Computed values

Within LDA, Sr₂ScNbO₆ (#123) (remark: doubtful: it includes the strain energy of another functional's geometry) is found to have an E_f of -3.64 eV per atom. Within GFN1-xTB (tight binding), Al₄PAs₂Sb (#25) (+1% uniaxial strain along [001], other dimensions held) is found to have a strain energy E_s of 0.674 meV per atom and an applied uniaxial stress (σ > 0 for tension) of 0.921 GPa. Within PBE, Sc3InN4 (Cmmm) (remark: doubtful: it includes the strain energy of another functional's geometry) is found to have an E − E(C2/m order, 42% unlike pairs) of 2.657 meV per atom. Cu3Au-type ScPt₃ was studied in r²SCAN, where its elastic modulus C44 equals 123.2 GPa, its VRH Poisson's ratio equals 0.301, its v_L (polycrystal) equals 4.626 km/s, its polycrystalline shear wave velocity equals 2.469 km/s and its Debye temperature (elastic) equals 327.2 K. Within PBEsol, a two-dimensional (2D) nanosheet of CrPSe₄ is found to have a cell parameter a of 7.469 Å, a lattice parameter b of 11.47 Å, a mean distance to the closest neighbouring atom of 2.268 Å, a separation of the outermost nuclei along the surface normal of 3.810 Å, a distance from phosphorus to the closest atom in its first coordination shell of 2.197 Å and a distance from phosphorus to the furthest atom in its first coordination sphere of 2.277 Å. Cu₂GaAlO₄ (#164) was studied in SevenNet-l3i5+D3(BJ) (machine-learned potential), where its E_f equals -1.72 eV per atom. Within MS2, Lu2ScTl9 (P-3m1) is found to have a DOS within ~0.4 eV of E_F of 0.491 states/eV per atom. Within rigid-ion Morse (force field), SrCaSn2O6 (P4/mmm) is found to have an elastic modulus C44 of 83.08 GPa, a VRH Poisson's ratio of 0.254, a v_L (polycrystal) of 6.953 km/s, a polycrystalline shear wave velocity of 3.994 km/s and a Debye temperature (elastic) of 558.9 K. gamma-MgH2 (Pbcn) (-1% biaxial strain in the (001) plane) was studied in HSE06, where its theoretical minimum direct band gap equals 4.948 eV. Within PBE, a two-dimensional (2D) nanosheet of Sb₂Te₂Se (+1% biaxial strain in its plane) is found to have a VBM depth below vacuum of 4.97 eV. Within PBE, Ga₂Al₂PN₃ (#42) is found to have an average volume per atom of 13.2 Å³ per atom. Within HSE06, WO₃ (#221) is found to have a theoretical band gap of 1.64 eV. In the lab, WO3 (monoclinic, P21/c) shows a band gap of 2.8 eV. wurtzite GaAs (P63mc) was studied in PBEsol, where its bulk modulus equals 66 GPa. In experiments on GaAs (F-43m), the bulk modulus is 75.5 GPa (300 K, adiabatic). Within PBE+rVV10L, VTaSe₄ (#187) (+1.6% biaxial strain in the (0001) plane) is found to have a theoretical band gap of 0.00 eV. Ru2PtNi (P4mm) (-1.2% biaxial strain in the (001) plane) was studied in MACE-MPA-0 (machine-learned potential), where its strain energy E_s equals 4.916 meV per atom and its avg. in-plane stress (+ = tension) equals -4.925 GPa. Within r²SCAN, Au2ZnSnTe4 (I-42m) (+1.12% shear strain between [110] and [001]) (remark: doubtful: it includes the strain energy of another functional's geometry) is found to have a strain energy E_s of 0.303 meV per atom. Within r²SCAN, Sr₂Pt₂Cd (#71) (+6.75% shear strain between [100] and [010]) is found to have a mean distance to the closest neighbouring atom of 2.887 Å, a distance from platinum to the closest atom in its first coordination shell of 2.708 Å and a distance from platinum to the furthest atom in its first coordination sphere of 2.868 Å. Within PBE, TaV5C4Si2 (P-3m1) (remark: doubtful: it includes the strain energy of another functional's geometry) is found to have an E_f of -0.55 eV per atom. Ti₃VO₈ (#115) (+1.5% uniaxial strain along [001]) was studied in PBE, where its net magnetization equals 0.08 μB per atom. GaGeSbTe4 (I-4m2) was studied in PBEsol, where its average volume per atom equals 28.5 Å³ per atom. Within PBE, TiVMoC₂ (#160) is found to have an E_f of -0.52 eV per atom. A two-dimensional (2D) nanosheet of TeMoO₆ was studied in HSEsol (remark: doubtful: this k-mesh is coarse for a metal), where its electron affinity χ equals 8.13 eV. Hf₂ZrTiO₈ (#21) was studied in PBEsol, where its electron effective mass m* equals 0.85 m0. Bi₂TiAlO₆ (#225) (at 3 GPa) was studied in r²SCAN, where its cell parameter a equals 7.673 Å, its crystal density equals 8.656 g/cm^3, its mean distance to the closest neighbouring atom equals 2.056 Å, its distance from oxygen to the closest atom in its first coordination shell equals 1.882 Å, its distance from oxygen to the furthest atom in its first coordination sphere equals 1.954 Å and its ΔV/V_0 equals -1.442 %. Within PBE, NaCl-type ScBi is found to have a cell parameter a of 6.033 Å, a crystal density of 7.683 g/cm^3 and a mean distance to the closest neighbouring atom of 3.016 Å. As measured, ScBi (Fm-3m) has a = 5.95 Å (NaCl type). Within PBE, ScInAl₂N₄ (#156) is found to have a theoretical band gap of 1.60 eV. La2Ni3Zn3Si3 (P-62m) was studied in PBE, where its cell parameter a equals 7.508 Å and its lattice parameter c equals 3.939 Å. Nb₆BC₃ (#38) was studied in PBEsol, where its DOS within ~0.2 eV of E_F equals 0.411 states/eV per atom. Within PBEsol, GeVN₂ (#166) is found to have a theoretical band gap of 0.00 eV. V₂S₂SeTe (#156) (on the lattice of Mo2S2SeTe) was studied in HSE06, where its largest local spin magnetic moment μ_spin equals 1.248 Bohr magnetons. La₄O₄SSe (#10) was studied in PBEsol, where its cell parameter a equals 6.984 Å, its lattice parameter b equals 4.030 Å, its lattice parameter c equals 6.985 Å, its crystal density equals 6.171 g/cm^3, its mean distance to the closest neighbouring atom equals 2.520 Å and its conventional-cell β equals 90.05 degrees. KInSe2 (I-42d) was studied in LDA (remark: doubtful: it includes the strain energy of another functional's geometry), where its E_f equals -0.85 eV per atom.